amorphous Al₂O₃ surface with an OH density of 7.2 nm⁻², reaction O-H* + Si(nPr)Cl3 → O-Si(nPr)Cl2* + HCl (Si(nPr)Cl3 = trichloro(propyl)silane), 1.11 nm² cell, gas at 10 Pa / transition-state theory on HSE06-D3(BJ)//r2SCAN+rVV10 (remark: r2SCAN+rVV10 missed its lab check on sticking probabilities; includes a surface proton's move; one patch of a glass that a learned potential made; other bonds change too; the slab has a lower form) / Arrhenius activation energy of the reaction from the adsorbed state (250 °C) 0.11 eV / log10 of the rate constant of the reaction from the adsorbed state in s⁻¹ (250 °C) 11.4
Ru(0001) (clean surface), reaction Ru(EtCp)2 → C14H17Ru* + H* (by C-H scission; Ru(EtCp)2 = bis(ethylcyclopentadienyl)ruthenium) at a full inhibitor layer of pyridine (bound by pyridine → pyridine*; 2.5 per nm²), less one molecule per cell,, 1.57 nm² cell, gas at 10 Pa / transition-state theory on rev-vdW-DF2//r2SCAN+rVV10 (remark: not checked against measurements; with estimated vibrations) / Arrhenius activation energy of the reaction from the adsorbed state (250 °C) 0.96 eV / log10 of the rate constant of the reaction from the adsorbed state in s⁻¹ (250 °C) 3.6 / log10 of the reverse rate constant in s⁻¹ (250 °C) 9.9 / log10 of the reaction probability per collision (250 °C) -5.6
bare TiN(100), reaction [C4H10O3Si]H* + MoCl5 → [C4H10O3Si]MoCl4* + HCl at a full inhibitor layer of butyltrihydroxysilane (bound by Si(nBu)(OH)3 → SiC4H11O3* + ½ H2; 5.6 per nm²), less one molecule per cell,, 1.78 nm² cell, gas at 10 Pa / transition-state theory on rev-vdW-DF2//r2SCAN+rVV10 (remark: not checked against measurements; the adsorbed precursor is ionized, so this holds only at about one per cell; with estimated vibrations) / Arrhenius activation energy of the reaction from the adsorbed state (400 °C) 1.91 eV / log10 of the rate constant of the reaction from the adsorbed state in s⁻¹ (400 °C) -3.5
amorphous SiO₂ surface with an OH density of 4.1 nm⁻², reaction O-[C3H9Si]* + WF6 → O-WF5* + [C3H9Si]F at a full inhibitor layer of (dimethylamino)trimethylsilane (bound by SiMe3(NMe2) + H* → SiC3H9* + C2H7N; 2.8 per nm²), 1.45 nm² cell, gas at 10 Pa / transition-state theory on r2SCAN+rVV10 (remark: not checked against measurements; one patch of a glass that a learned potential made; the slab has a lower form; with estimated vibrations) / Arrhenius activation energy of the reaction from the adsorbed state (400 °C) 1.43 eV / log10 of the prefactor of the reaction from the adsorbed state in s⁻¹ (400 °C) 10.6 / log10 of the rate constant of the reaction from the adsorbed state in s⁻¹ (400 °C) -0.1 / log10 of the reverse rate constant in s⁻¹ (400 °C) 1.3 / log10 of the reaction probability per collision (400 °C) -14.1
Cu(111) (clean surface), reaction Ru(tmm)(CO)3 → Ru(tmm)(CO)2* + CO* (Ru(tmm)(CO)3 = tricarbonyl(trimethylenemethane)ruthenium) at a full inhibitor layer of hexafluoroacetylacetone (enol) (bound by Hhfac → C5HO2F6* + ½ H2; 2.7 per nm²), 1.48 nm² cell, gas at 10 Pa / transition-state theory on rev-vdW-DF2//r2SCAN+rVV10 (remark: not checked against measurements; a higher saddle may lie on the way; from a constrained structure, not a true saddle; the inhibitors move aside, over an unknown barrier; with estimated vibrations) / Arrhenius activation energy of the reaction from the adsorbed state (250 °C) 2.32 eV / log10 of the rate constant of the reaction from the adsorbed state in s⁻¹ (250 °C) -9.4 / log10 of the forward rate per site in s⁻¹, ignoring the reverse reaction (250 °C) -20.8
bare Mo(110), reaction Mo(PhEt)2 → C16H19Mo* + H* (by C-H scission; Mo(PhEt)2 = bis(ethylbenzene)molybdenum) at a full inhibitor layer of acetic acid (bound by AcOH → C2H3O* + O* + ½ H2; 3.9 per nm²), less one molecule per cell,, 1.54 nm² cell, gas at 10 Pa / transition-state theory on optB88-vdW//r2SCAN+rVV10 (remark: not checked against measurements; an unconfirmed saddle; the adsorbed precursor is ionized, so this holds only at about one per cell; the inhibitors move aside, over an unknown barrier; with estimated vibrations) / Arrhenius activation energy of the reaction from the adsorbed state (250 °C) 0.15 eV / log10 of the rate constant of the reaction from the adsorbed state in s⁻¹ (250 °C) 11.0
hydroxylated monoclinic ZrO₂(-111) facet bearing 4.5 bridging OH groups per square nanometer, reaction [C4H12NSi]* + Ru(EtCp)2 → EtCp* + [C4H12NSi]Ru(EtCp)* (Ru(EtCp)2 = bis(ethylcyclopentadienyl)ruthenium) at a full inhibitor layer of bis(dimethylamino)dimethylsilane (bound by SiMe2(NMe2)2 + H* → SiC4H12N* + C2H7N; 2.3 per nm²), 1.33 nm² cell, gas at 10 Pa / transition-state theory on optB88-vdW//r2SCAN+rVV10 (remark: not checked against measurements; from a constrained structure, not a true saddle; the reference layer relaxed to a lower form; with estimated vibrations) / Arrhenius activation energy of the reaction from the adsorbed state (250 °C) 5.64 eV / log10 of the rate constant of the reaction from the adsorbed state in s⁻¹ (250 °C) -41.8 / log10 of the reaction probability per collision (250 °C) -53.6
amorphous HfO2 with 6.7 OH per nm², reaction O-H* + HfCp(NMe2)3 → O-Hf(C5H5)(NMe2)2* + HNMe2 (HfCp(NMe2)3 = (cyclopentadienyl)tris(dimethylamido)hafnium) at a full inhibitor layer of iodoethane (bound by EtI → C2H5* + I*; 1.7 per nm²), less one molecule per cell,, 1.19 nm² cell, gas at 10 Pa / transition-state theory on HSE06-D3(BJ)//r2SCAN+rVV10 (remark: not checked against measurements; one patch of a glass that a learned potential made; with estimated vibrations) / Arrhenius activation energy of the reaction from the adsorbed state (250 °C) 0.53 eV / log10 of the rate constant of the reaction from the adsorbed state in s⁻¹ (250 °C) 6.7 / log10 of the reaction probability per collision (250 °C) 0.0
clean p(2×2)-reconstructed Si₀.₅Ge₀.₅(100) surface with asymmetric dimers, reaction GeH4 → GeH3* + H*, 1.22 nm² cell, gas at 10 Pa / transition-state theory on rev-vdW-DF2//r2SCAN+rVV10 (remark: this method missed its lab check on sticking probabilities; a lower path may exist; one random arrangement of the alloy) / Arrhenius activation energy of the reaction from the adsorbed state (250 °C) 0.35 eV / log10 of the rate constant of the reaction from the adsorbed state in s⁻¹ (250 °C) 9.0 / log10 of the reverse rate constant in s⁻¹ (250 °C) -1.7 / log10 of the forward rate per site in s⁻¹, ignoring the reverse reaction (250 °C) 1.3
amorphous Si3N4 with 4.3 NH2 and 4.3 NH per nm², reaction N-H* + RuCpEt(CO)2 → N-RuEt(CO)2* + CpH (RuCpEt(CO)2 = dicarbonyl(cyclopentadienyl)(ethyl)ruthenium), 1.16 nm² cell, gas at 10 Pa / transition-state theory on rev-vdW-DF2//r2SCAN+rVV10 (remark: this method missed its lab check on sticking probabilities; a higher saddle may lie on the way; its edge-sharing tetrahedra may be unusually reactive; one patch of a glass that a learned potential made; the slab has a lower form) / Arrhenius activation energy of the reaction from the adsorbed state (250 °C) 1.45 eV / log10 of the rate constant of the reaction from the adsorbed state in s⁻¹ (250 °C) -1.9 / log10 of the reverse rate constant in s⁻¹ (250 °C) 9.2 / log10 of the reaction probability per collision (250 °C) -13.9
W(110) (clean surface), reaction Hf(NEtMe)4 → C12H31HfN4* + H* (by C-H scission; Hf(NEtMe)4 = tetrakis(ethylmethylamido)hafnium) at a full inhibitor layer of acetylacetone (enol) (bound by Hacac → C5H7O2* + ½ H2; 2.7 per nm²), 1.48 nm² cell, gas at 10 Pa / transition-state theory on r2SCAN+rVV10 (remark: not checked against measurements; with estimated vibrations) / Arrhenius activation energy of the reaction from the adsorbed state (250 °C) 1.86 eV / log10 of the prefactor of the reaction from the adsorbed state in s⁻¹ (250 °C) 9.4 / log10 of the rate constant of the reaction from the adsorbed state in s⁻¹ (250 °C) -8.5 / log10 of the reaction probability per collision (250 °C) -21.4